{"formula": "Ag3Au8", "case": "thin film exposing the (100) face, thickness ≈ 13 Å, indexed as {510} in the underlying cubic cell", "xc": "HISS", "calculated band gap [eV]": 0.0}
{"formula": "NiSnSb", "sg": "Pmn21", "case": "(110) surface, 8.7 Å film", "xc": "LDA", "calculated band gap [eV]": 0.0}
{"formula": "BiSn3LiTe5", "case": "thin film exposing the (11-20) face, film thickness ~9 Å, plane indexed on the ordered lattice, Pb replacing the outermost Sn atoms", "xc": "HSE03", "calculated band gap [eV]": 0.7}
{"formula": "Zn2SeTe", "sg": "Cm", "case": "(010)-oriented surface, 4.1 Å thick", "xc": "HISS", "calculated band gap [eV]": 3.6, "expt.": "bulk ZnSe0.5Te0.5 (alloy, F-43m): band gap = 2.12 eV"}
{"formula": "SnCd2Cu2Ag2GeSe8", "sg": "C2", "xc": "sX-LDA", "calculated band gap [eV]": 0.6}
{"formula": "Zn4Pt2Ba", "sg": "P42/mnm", "xc": "HSE06", "calculated band gap [eV]": 0.0}
{"formula": "Ga2AuPt", "sg": "Pmc21", "xc": "r2SCAN", "calculated band gap [eV]": 0.0}
{"formula": "MgTaGe", "sg": "P4/nmm", "xc": "vdW-DF3-opt2", "calculated band gap [eV]": 0.0}
{"formula": "CuAgBaSb2", "sg": "P4/nmm", "case": "(100)-oriented surface, 7.1 Å thick", "xc": "HSE06", "calculated band gap [eV]": 0.0}
{"formula": "Sc4Rh3Cu", "sg": "P4/mmm", "case": "(110) surface, 6.7 Å film", "xc": "PBEsol", "calculated band gap [eV]": 0.0}
{"formula": "Ir3ZrMg2", "sg": "Cmmm", "case": "(010)-oriented surface, 13.4 Å thick", "xc": "HSE06", "calculated band gap [eV]": 0.0}
{"formula": "RuCs2Cl6", "sg": "Fm-3m", "case": "(110)-oriented surface, 7.2 Å thick", "xc": "PBEsol", "calculated band gap [eV]": 0.0}
{"formula": "ReBaF6", "sg": "R-3m", "case": "(11-20)-oriented surface, 11.2 Å thick", "xc": "HISS", "calculated band gap [eV]": 4.7}
{"formula": "HgMgI2", "case": "thin film exposing the (11-20) face, film thickness ~8 Å, plane indexed on the ordered lattice, Br replacing the outermost I atoms", "xc": "LDA", "calculated band gap [eV]": 1.9}
{"formula": "BaGa2Ge2", "sg": "P-3m1", "case": "(11-20) surface, 10.8 Å film", "xc": "TM", "calculated band gap [eV]": 0.0}
{"formula": "CaMg2PBi", "sg": "P3m1", "case": "(11-20)-oriented surface, 8.9 Å thick", "xc": "HSE06", "calculated band gap [eV]": 1.4}
{"formula": "CoAgAl2", "sg": "P-3m1", "case": "(10-10) surface, 9.8 Å film", "xc": "HSE06", "calculated band gap [eV]": 0.0}
{"formula": "TiCu2Al", "sg": "P63/mmc", "case": "(10-10) surface, 10.6 Å film", "xc": "HSE06", "calculated band gap [eV]": 0.0}
{"formula": "MnMgRbCl6", "sg": "C2", "case": "(100)-oriented surface, 13.0 Å thick", "xc": "HSE06", "calculated band gap [eV]": 1.9}
{"formula": "Hf2SeTe3", "sg": "Pm", "case": "isolated sheet, number of layers: 1", "xc": "HSE06+D3(BJ)", "remark": "doubtful", "calculated band gap [eV]": 0.4}
{"formula": "Zn3Pt", "case": "thin film exposing the (100) face, film thickness ~8 Å", "xc": "HISS", "calculated band gap [eV]": 0.0}
{"formula": "Zn3LiCo8Ge4", "sg": "I4/mmm", "xc": "HSEsol", "calculated band gap [eV]": 0.0}
{"formula": "Sc2SiSe", "sg": "Cmcm", "case": "(001)-oriented surface, 5.6 Å thick", "xc": "HSE06", "calculated band gap [eV]": 0.0}
{"formula": "VRu3Te6", "sg": "R-3", "xc": "HSE06", "calculated band gap [eV]": 0.0}